Calculated properties

Calculations on Be2Ta (Fd-3m) (at 9 GPa) with PET-OMAD-S (machine-learned potential) yield a wavenumber of the lowest-lying optical phonon at the Brillouin zone centre (negative if imaginary) of 173.0 cm⁻¹.
With PET-MAD-S 1.6+D3(BJ) (machine-learned potential), we obtain for TiSiC2 (R3m) a wavenumber of the lowest-lying optical phonon at the Brillouin zone centre (negative if imaginary) of 197.6 cm⁻¹.
With SevenNet-0 (machine-learned potential), we obtain for CuZnO2 (P3m1) a wavenumber of the lowest-lying optical phonon at the Brillouin zone centre (negative if imaginary) of 68.80 cm⁻¹.
With GFN1-xTB (tight binding), we obtain for NbWSe4 (P-6m2) (-1.2% biaxial strain in the (0001) plane) a wavenumber of the lowest-lying optical phonon at the Brillouin zone centre (negative if imaginary) of 13.22 cm⁻¹.